Calculated properties

Calculations on CH3C(CH2)C(CH2)CH2 adsorbed on Ru/Si-terminated CsCl-type RuSi(110) with rev-vdW-DF2 (remark: this method missed its lab check) yield a reaction energy of formation from gaseous CH4 and gaseous H2 of 5.12 eV.

With a collision-limit estimate on CCSD(T)//PBE0-D3(BJ), we obtain for the gas-phase reaction TiCpCl3 → TiCl3 + Cp (remark: not checked against measurements) a log10 of an upper bound on the high-pressure rate constant in s⁻¹ at 200 °C of -15.3, a log10 of an upper bound on the high-pressure rate constant in s⁻¹ at 300 °C of -9.0 and a log10 of an upper bound on the high-pressure rate constant in s⁻¹ at 400 °C of -4.6.

With B2GP-PLYP-D3(BJ)//ωB97X-D3(BJ), we obtain for the gas-phase ion-pair formation e⁻ + EtCOMe → CH3CO⁺ + C2H5⁻ + e⁻ (parent molecule: 2-butanone) (remark: not checked against measurements) a thermodynamic energy threshold E_thr at 0 K of 10.68 eV.

Calculations on an O atom (bonded to C, and to Mo of the surface) of intact adsorbed tricarbonyl(1,3-cyclohexadiene)ruthenium on Mo(110), with half a layer of O in threefold hollows (2×1) (coverage 0.89 per nm²) with PBEsol ΔSCF on r²SCAN+rVV10 geometries (remark: its lab check passed, but had no case like this; at best metastable, as a reacted form is lower) yield an O 1s core-level binding energy relative to E_F (calibrated against one experimental peak) of 531.41 eV.

Calculations on the reaction of adsorbed BH3 with adsorbed Cl to give adsorbed BH2 and adsorbed HCl on Rh(111) pre-covered with 4.0 Cl atoms per nm² (surface cell area 1.01 nm²) with rev-vdW-DF2 (remark: not checked against measurements; an adsorbed state may be short-lived) yield a reaction energy for separately adsorbed reactants and products of 0.99 eV.

With transition-state theory on rev-vdW-DF2//r²SCAN+rVV10, we obtain for the reaction BuSH → SH* + C4H9* (BuSH = butanethiol) on bare (100) face of TiN (cell footprint 1.16 nm², gas pressure set to 10 Pa) (remark: this method missed its lab check on sticking probabilities; with estimated vibrations) a lg(k/s⁻¹) for the reaction starting from the adsorbed state, 250 °C of 3.9.

Calculations on Mg/Mo co-substituted AlN in the layered hexagonal phase, kept flat, with cation-site fractions of 12.5% and 4.17%, respectively (zero stress, one Al40Mg6Mo2N48 special quasirandom structure (SQS)) with r²SCAN+rVV10 (remark: not checked against measurements) yield a lattice constant a of 3.327 Å and a c lattice parameter of 4.199 Å.

Calculations on the etch step *WBr3 + *Br → WBr4(g) (the W is an adatom, and takes Br from the terrace) on W(110) at a terrace loading of 0.9 Br/nm² (1.13 nm² surface cell) with RPBE//r²SCAN+rVV10 (remark: not checked against measurements; the initial surface has a lower form) yield a ΔE_rxn with the product adsorbed in its lowest-energy form found of 0.29 eV.

With scalar-relativistic PBE0, we obtain for a neutral Kr atom interacting with a neutral Cd atom in vacuum (lowest electronic state found, classical scattering, repulsive part of the potential, vs. center-of-mass energy) (remark: not checked against measurements) a momentum-transfer cross section at 100 eV of 4.93 Å², a momentum-transfer cross section at 300 eV of 3.09 Å², a momentum-transfer cross section at 1000 eV of 1.74 Å² and a momentum-transfer cross section at 3000 eV of 0.907 Å².

With PBEsol on rescaled r²SCAN geometries, we obtain for a freestanding NW (wire axis ∥ [110], D = 1.34 nm) of nickel disilicide [Fm-3m] (wire stoichiometry Ni14Si27, 41 atoms in the 1D unit cell) (remark: this method missed its lab check on elements' work functions) a work function of 4.67 eV.

With rev-vdW-DF2, we obtain for S-substitutional Br in freestanding ML 2H-MoS2 (remark: a lower bound, as the guest's own compounds aren't counted; not checked against measurements) an uncharged-defect formation energy (Mo-rich, μ_Br from solid Br) of 0.48 eV and an uncharged-defect formation energy (S-rich, μ_Br from solid Br) of 1.82 eV.

With HSE06 on r²SCAN+rVV10 geometries, we obtain for Ce-doped polar orthorhombic ZrO2 (Pca2₁) with Ce on 6.25% of cation sites (film constrained in plane to the (111) net of the polar phase, biaxially strained by -1%, own lowest-energy orientation, alloy modeled by one Zr30Ce2O64 SQS) (remark: not checked against measurements) an energy above the polar Pca2_1 film of 0.0 meV per formula unit.

Calculations on the gas-phase reaction Ru(CO)5 → Ru(CO)4 + CO with a collision-limit estimate on PBE0-D3(BJ) (remark: not checked against measurements) yield a log10 of an upper bound on the high-pressure rate constant in s⁻¹ at 200 °C of 2.6, a log10 of an upper bound on the high-pressure rate constant in s⁻¹ at 300 °C of 5.4 and a log10 of an upper bound on the high-pressure rate constant in s⁻¹ at 400 °C of 7.3.

With transition-state theory on optB88-vdW//r²SCAN+rVV10, we obtain for the reaction MoCl5 → MoCl4* + Cl* at a full inhibitor layer of (dimethylamino)trimethylsilane (bound by SiMe3(NMe2) → SiC5H14N* + ½ H2; 1.8 per nm²) on bare Pt(111) slab (cell footprint 1.67 nm², gas pressure set to 10 Pa) (remark: not checked against measurements; an unconfirmed saddle; its electronic state is in doubt; the inhibitors move aside, over an unknown barrier; the product can fall back, so it assumes a further step that takes 1 s; with estimated vibrations) a log10 of the net rate per site in s⁻¹ at 250 °C, ignoring competing reactions of 0.7, a log10 of the net rate per site in s⁻¹ at 400 °C, ignoring competing reactions of -1.8 and a log10 of the net rate per site in s⁻¹ at 550 °C, ignoring competing reactions of -3.9.

With HSE06 ΔSCF on r²SCAN+rVV10 geometries, we obtain for a Mo atom (bonded to 2 O and 2 Cl, and to O of the surface) of intact adsorbed MoO2Cl2 on fluorinated monoclinic HfO2(001), with 7.6 bridging F per nm² (coverage 0.95 per nm²) (remark: its lab check passed, but had no case like this; one of several forms of this termination; the surface is metastable, as it has a lower form; partly dissociated, with a bond stretched by over 18%; its calibration, in a metal, may not carry over; less sure, as electrons probably drifted into a level that the hole pulls down; functionals disagree widely; less sure for a transition metal in a compound) a Mo 3d5/2 binding energy (referenced to the vacuum level of the adsorbate-free surface, calibrated to one measured line) of 239.49 eV.

Calculations on a neutral Li atom interacting with a neutral Ca atom in vacuum (spin treatment: unrestricted, state: lowest found) with scalar-relativistic r²SCAN yield an expectation value of S² at a separation of 0.07 Å of 8.75, an expectation value of S² at a separation of 0.1 Å of 8.75, an expectation value of S² at a separation of 0.125 Å of 3.75, an expectation value of S² at a separation of 0.15 Å of 3.75, an expectation value of S² at a separation of 0.2 Å of 3.75 and an expectation value of S² at a separation of 0.25 Å of 3.75.

With r²SCAN molecular dynamics, we obtain for the recoil ejection of Ge(SH) from the surface of Ge(100)-(2×1), with one SH and one H on each dimer, and every SH on the same side of the row (6.926 eV of recoil energy imparted along the outward normal to the entire Ge(SH) moiety, attached via 3 Ge–Ge bonds with its Ge lying 2.38 Å beneath the topmost atom, 1.28 nm² simulation cell, 0 K, single run) a change in potential energy ΔU at t = 16.19 fs of 0.87 eV, a change in potential energy ΔU at t = 31.59 fs of 2.25 eV, a change in potential energy ΔU at t = 51.39 fs of 3.54 eV, a change in potential energy ΔU at t = 73.39 fs of 4.20 eV, a change in potential energy ΔU at t = 101.99 fs of 4.37 eV and a change in potential energy ΔU at t = 134.12 fs of 4.70 eV.

With HSE, we obtain for V_O with added F near the a-HfO2/a-InGaZnO4 interface (in the amorphous HfO2, 5.7 Å away from interface 1) (remark: one site in one model; shallow levels aren't counted) an equilibrium charge state over the entire bandgap of amorphous InGaZnO4 of 1 e.

With r²SCAN, we obtain for a Ga atom (bonded to 5 O; to 4 O without the defect; 3.09 Å from the defect) at interstitial H (charge -1; as a hydroxyl; nearest metals Ga at 2.4 Å, In at 2.5 Å, In at 2.6 Å, Zn at 2.7 Å and In at 3.0 Å) in amorphous oxide with a metal composition of In:Ga:Zn = 2:1:1 (remark: such values missed their lab check; a learned potential made the glass; it may ionize in a larger cell; metals trap two of the electrons, and in HSE06 such forms are almost never as stable as charge +1) a ⁷¹Ga quadrupolar coupling constant C_Q of 17.9 MHz and an asymmetry parameter of the nuclear quadrupole interaction of 0.73.

Calculations on arsenic at the aluminum position (As_Al) in aluminium nitride (q = -2, As relaxed off-site, no electron–phonon scattering, defect density 1e20 cm⁻³, isotropic average) with HSE06 (partly with r²SCAN force constants) + T-matrix and Boltzmann transport (remark: the same calculation in r2SCAN missed its lab check on dopants that give free carriers; the defect's scattering is probably a little low; from a small supercell, whose images affect the defect strongly) yield a lattice thermal conductivity κ_L at 200 K of 123 W/mK, a lattice thermal conductivity κ_L at 400 K of 76.8 W/mK and a lattice thermal conductivity κ_L at 600 K of 59.0 W/mK.

With B2GP-PLYP-D3(BJ)//ωB97X-D3(BJ), we obtain for the gas-phase dissociative electron attachment e⁻ + CH2=C=O → CH2C + O⁻ (parent molecule: ketene) (remark: not checked against measurements) a thermodynamic energy threshold E_thr at 0 K of 5.96 eV.

With B2GP-PLYP-D3(BJ)//ωB97X-D3(BJ), we obtain for the gas-phase dissociative electron attachment e⁻ + AlMe2(OSiMe3) → AlMe(OSiMe3)⁻ + CH3 (remark: not checked against measurements) a thermodynamic energy threshold E_thr at 0 K of 2.39 eV.

Calculations on an O atom (bonded to 2 In and 2 Zn; 3.62 Å from the defect) at an O vacancy holding one H (charge +1; as H on metal; the missing O was bonded to 2 Ga and 1 Zn; nearest metals Ga at 1.8 Å, Ga at 2.0 Å, Zn at 2.7 Å, Zn at 2.9 Å and Zn at 3.2 Å) in a-InGaZnO4 obtained at a quenching rate of 3 K ps⁻¹ with r²SCAN (remark: not checked against measurements; a learned potential made the glass; without the cell's charged background, about 0.2 eV higher per unit of positive charge; with the core hole its sign may differ) yield an initial-state O 1s binding energy relative to the average for oxygen in the defect-free film of -0.09 eV and an O 1s binding energy shift in the initial-state approximation, relative to the same atom without the defect of 0.10 eV.

Calculations on an In atom (with a share of the trapped electrons; neighbours O at 2.02, 2.12 and 2.19 Å; nearest metal Ga at 2.54 Å; 2.08 Å from the defect) at an O vacancy (charge 0; the missing O was bonded to 1 In and 2 Ga; nearest metals Ga at 1.4 Å, Ga at 2.0 Å, In at 2.1 Å, Ga at 3.4 Å and Ga at 3.4 Å) in amorphous In-Ga oxide (In:Ga = 1:2) with LAK on r²SCAN geometries (remark: such values missed their lab check, which had only other elements; a learned potential made the glass) yield a ¹¹⁵In quadrupolar coupling constant C_Q of -475 MHz and an asymmetry parameter of the nuclear quadrupole interaction of 0.15.

With r²SCAN, we obtain for the ISF lying in the (111) plane of indium monophosphide [F-43m] (p-type, carrier concentration 2×10²⁰ cm⁻³) (remark: not checked against measurements) a planar fault energy of 19.9 mJ/m².

Calculations on Cu substituted at the Ti position in non-crystalline Ti42Si8N50 (mean value over the sites sampled) with PBEsol on r²SCAN geometries (remark: not checked against measurements; a learned potential made the glass) yield a formation energy of the substitutional atom, bulk Cu and Ti references of 2.82 eV.

With ωB97M-V//r²SCAN+rVV10, we obtain for the reaction O-H* + MoO2Cl2 → O-MoO2Cl* + HCl at a full inhibitor layer of butylamine (bound by BuNH2 + OH* → C4H10N* + H2O; 3.6 per nm²) on amorphous Al2O3 with 7.2×10¹⁴ OH/cm² (1.11 nm² supercell) (remark: not checked against measurements; one patch of a glass that a learned potential made; the slab has a lower form) a reaction energy with the products still adsorbed, referenced to the separated reactants of -0.48 eV.

With HSE06-D3(BJ)//r²SCAN+rVV10, we obtain for the etch step (*O)3Si(OH) + HCl(g) + H2O(g) → (*O)3SiCl + H2O(g) + H2O(g) (HCl replacing OH, with H2O as the proton's relay) on α-cristobalite SiO2(101) with 4.9 single silanols per nm² (1.63 nm² cell) (remark: r2SCAN+rVV10 missed its lab check on barriers; a higher saddle may lie on the way; the saddle covers only a later part of the step) an E(TS) − E(adsorbed state) of 1.40 eV, an energy of the TS referenced to the separated reactants of 0.05 eV and an effective barrier including desorption, defined as the largest rise from any state to a later state of 1.46 eV.

Calculations on gaseous WO(NH2)2⁺ (doublet, cation of: diamidooxotungsten) with ωB97X-D3(BJ) yield a ZPE correction of 1.504 eV, a smallest harmonic wavenumber of 60 cm^-1 and a harmonic wavenumber of the highest-frequency mode of 3599 cm^-1.

With transition-state theory on ωB97M(2)//PBE0-D3(BJ), we obtain for the gas-phase reaction AsH2(iPr) → AsH3 + propene (remark: not checked against measurements) a log10 of the first-order rate coefficient at the high-pressure limit, in s⁻¹, at 200 °C of -16.5, a log10 of the first-order rate coefficient at the high-pressure limit, in s⁻¹, at 300 °C of -11.2 and a log10 of the first-order rate coefficient at the high-pressure limit, in s⁻¹, at 400 °C of -7.5.

Calculations on the reaction Si-O + H2O → Si-OH + H-O of one molecule with one Si-O bond in amorphous SiO2 with one OH group per six Si atoms (Si36O75H6 model) (breaking one 1.63 Å bond, chosen for its low saddle-point energy, between an attacked Si with 4 O ligands and a leaving O linking 2 Si at an angle of 138°) with PBE0-D3(BJ) on r²SCAN+rVV10 geometries (remark: the glass is a bond-switching model) yield a computed zone-centre energy gap of the cell prior to the molecule's arrival of 8.26 eV, a computed E_g(Γ) of the cell in the reactant complex of 7.65 eV, a computed Γ-point band gap of the cell at the transition state of 8.01 eV and a computed E_g(Γ) of the product cell of 8.18 eV.

With ωB97X-D3(BJ), we obtain for NH3 oxidative addition at Ir(Me-amd)(CO) forming IrH(Me-amd)(NH2)(CO) in the gas phase (Me-amd: N,N'-dimethylacetamidinate) a molar reaction entropy Δ_rS at T = 298 K and p = 1 bar of -163.8 J/(mol K) and a vibrational zero-point term in Δ_rH of 4.0 kJ/mol.